Calculated properties

triclinic TlW₂SbO₈ [P1̄, #2] / r²SCAN / crystal density 7.26 g/cm^3 / decomposition energy (negative if stable) 37 meV atom⁻¹ / E_coh 5.56 eV/atom
Pt3SeS2 [P42/mmc] / r²SCAN / crystal density 10.28 g/cm^3 / decomposition energy (negative if stable) 18 meV atom⁻¹ / E_coh 4.72 eV/atom
monoclinic NiSi₅P₄ [P2₁, #4] / r²SCAN / crystal density 3.01 g/cm^3 / decomposition energy (negative if stable) 26 meV atom⁻¹ / E_coh 4.38 eV/atom
Li4FeH6 [R-3c] / r²SCAN+rVV10 / crystal density 1.79 g/cm^3 / decomposition energy (negative if stable) -55 meV atom⁻¹ / E_coh 2.72 eV/atom
Ti5CuBi3 [P63/mcm] / r²SCAN / crystal density 9.18 g/cm^3 / decomposition energy (negative if stable) 16 meV atom⁻¹ / E_coh 4.01 eV/atom / Fermi-level density of states 0.55 per eV per atom
orthorhombic Ti₂ZnAl₃ [Cmmm, #65] / r²SCAN / crystal density 4.33 g/cm^3 / decomposition energy (negative if stable) -3 meV atom⁻¹ / E_coh 4.04 eV/atom / Fermi-level density of states 0.46 per eV per atom
monoclinic Te₃Se₄ [C2/c, #15] / r²SCAN+rVV10 / crystal density 5.73 g/cm^3 / decomposition energy (negative if stable) 79 meV atom⁻¹ / E_coh 2.55 eV/atom / Fermi-level density of states 0.33 per eV per atom
hexagonal Bi₂Te₃ (bismuth telluride) [P6₃/mmc, #194] / vdW-DF-cx / crystal density 7.82 g/cm^3 / decomposition energy (negative if stable) 10 meV atom⁻¹ / Fermi-level density of states 0.00 per eV per atom; vs measured: Bi2Te3 (tellurobismuthite, R-3m): density = 7.65 g/cm³